According to a learned potential, on slabs that it relaxed and DFT didn't, monoclinic TaV₃Te₂ (tantalum vanadium telluride) (C2/m) has an average surface energy of the equilibrium crystal shape from slabs relaxed with a machine-learned potential rather than DFT of 0.97 J/m2, a percentage area of the dominant form in the equilibrium habit, from slabs optimised with a machine-learned interatomic potential and not DFT of 40 %, an equilibrium crystal shape (ECS) flatness (slabs relaxed by ML potential, not DFT) of 1.45, an elongation of the equilibrium crystal shape from slabs relaxed with a machine-learned potential rather than DFT of 1.17 and a sphericity Ψ of the Wulff construction from slabs optimized with a machine-learned interatomic potential and not with DFT of 0.85.

According to r²SCAN, D022 Ga₃Nb has a mass density of 8.00 g/cm3, an energy relative to competing phases of -21 meV per atom, a cohesive energy per atom of 4.09 eV per atom and a N(EF) of 0.15 per eV per atom.